DFT results

Within hybrid DFT (HSE06), the nitrogen-nitrogen pair (N_O–N_O) in rutile SnO₂ (P4₂/mnm) (charge +1, spin 1/2, about C1 symmetry, nucleus: Sn with 5 O at 2.03 to 2.08 Å and 1 N at 2.13 Å, 2.13 Å from the atom with the most spin) (remark: this charge is never the stable one; the isotropic part lacks core polarization) is found to have a Fermi contact term of the ¹¹⁹Sn hyperfine interaction of 331 MHz and an axial component b of the tin-119 hyperfine tensor (A∥ = A_iso + 2b) of 8.94 MHz.